With DFT (r2SCAN), we obtain for Sr₆Ta₅O₁₈ (R3̄) a rigidity modulus of 74 GPa and a modulus of elasticity of 189 GPa.
Calculations on Mn₆Co₁₃ (R3̄) with DFT (r2SCAN) yield a rigidity modulus of 113 GPa and a modulus of elasticity of 280 GPa.
Calculations on Ta₄Pt₂C₃ (P3̄m1) with DFT (r2SCAN) yield a rigidity modulus of 111 GPa and a modulus of elasticity of 293 GPa.
Calculations on Y₃Zr₃CoSn₂ (P6̄2m) with DFT (r2SCAN) yield a rigidity modulus of 43 GPa and a modulus of elasticity of 109 GPa.
Calculations on PbLu₆Bi₉Te₂₄ (R3m) with r2SCAN+rVV10 yield a rigidity modulus of 16 GPa and a modulus of elasticity of 40 GPa.
With r2SCAN+U, we obtain for Zn₂FeAl₃O₈ (R3̄m) a rigidity modulus of 101 GPa and a modulus of elasticity of 259 GPa.
With r2SCAN+U+rVV10, we obtain for CuReO4 (P2/c) a rigidity modulus of 33 GPa and a modulus of elasticity of 90 GPa.
Calculations on VNi₃ (Cmcm) with DFT (r2SCAN) yield a rigidity modulus of 96 GPa and a modulus of elasticity of 254 GPa.
With DFT (r2SCAN), we obtain for Pb4PtIr3O14 (Pmna) a rigidity modulus of 95 GPa and a modulus of elasticity of 241 GPa.
Calculations on KTl₃Cr₂V₂Cl₁₀F₂ (P1) with DFT (r2SCAN) yield a rigidity modulus of 7 GPa and a modulus of elasticity of 18 GPa.
With r2SCAN+D4, we obtain for Bi4Sb2Te3 (P-3m1) a rigidity modulus of 20 GPa and a modulus of elasticity of 50 GPa.
Calculations on Cr₈MnNi₃ (C2/m) with DFT (r2SCAN) yield a rigidity modulus of 92 GPa and a modulus of elasticity of 222 GPa.
With r2SCAN+rVV10, we obtain for Cs6Tl2YTe4F23 (P-1) a rigidity modulus of 6 GPa and a modulus of elasticity of 17 GPa.
Calculations on Ca₅Ni₆Rh₆Ga₇ (R3̄m) with DFT (r2SCAN) yield a rigidity modulus of 57 GPa and a modulus of elasticity of 148 GPa.
With r2SCAN+U, we obtain for Li4Cr2Si3O10 (C2/c) a rigidity modulus of 51 GPa and a modulus of elasticity of 126 GPa.
Calculations on YPtSn (F4̄3m) with DFT-PBEsol yield a rigidity modulus of 33 GPa and a modulus of elasticity of 89 GPa.
Calculations on Pd₃Al (I4/mmm) with DFT (r2SCAN) yield a rigidity modulus of 40 GPa and a modulus of elasticity of 111 GPa.
Calculations on Sc₃HfN₃ (Pm3̄m) with DFT (r2SCAN) yield a rigidity modulus of 141 GPa and a modulus of elasticity of 341 GPa.
With r2SCAN+rVV10, we obtain for Li₂MgGa₄Se₈ (P4̄) a rigidity modulus of 18.9 GPa and a modulus of elasticity of 49 GPa.
With DFT (r2SCAN), we obtain for SrIrO3 (Pnma) a rigidity modulus of 32 GPa and a modulus of elasticity of 86 GPa.
With DFT (r2SCAN), we obtain for NbPtAl (P63/mmc) a rigidity modulus of 58 GPa and a modulus of elasticity of 158 GPa.
With DFT (r2SCAN), we obtain for LiMgCuAl (Cm) a rigidity modulus of 38 GPa and a modulus of elasticity of 95 GPa.
Calculations on Pd₃CuAs₈ (R3̄) with r2SCAN+rVV10 yield a rigidity modulus of 55 GPa and a modulus of elasticity of 144 GPa.
With DFT-PBEsol, we obtain for Sc₄Zr₃WN₈ (R3̄m) a rigidity modulus of 171 GPa and a modulus of elasticity of 420 GPa.
Calculations on MgHf₄N₂S₄ (P2/m) with DFT (r2SCAN) yield a rigidity modulus of 70 GPa and a modulus of elasticity of 173 GPa.
Calculations on Ca₂Sc₂InO₂ (I4/mmm) with DFT (r2SCAN) yield a rigidity modulus of 51 GPa and a modulus of elasticity of 128 GPa.
Calculations on BaScO₂ (P4/nmm) with DFT (r2SCAN) yield a rigidity modulus of 23 GPa and a modulus of elasticity of 54 GPa.
With DFT (r2SCAN), we obtain for Rb₂Mg₂SbAs (P4mm) a rigidity modulus of 16 GPa and a modulus of elasticity of 39 GPa.
With DFT (r2SCAN), we obtain for CsLaIr₄Ge₂Si₂ (P4/mmm) a rigidity modulus of 49 GPa and a modulus of elasticity of 121 GPa.
Calculations on LiCuAl (P3̄m1) with DFT (r2SCAN) yield a rigidity modulus of 41 GPa and a modulus of elasticity of 105 GPa.
With DFT (r2SCAN), we obtain for Sc₄Pt₁₂Be (Im3̄m) a rigidity modulus of 74 GPa and a modulus of elasticity of 199 GPa.
With DFT (r2SCAN), we obtain for SrSiO₃ (strontium metasilicate) (Pm3̄m) a rigidity modulus of 164 GPa and a modulus of elasticity of 397 GPa.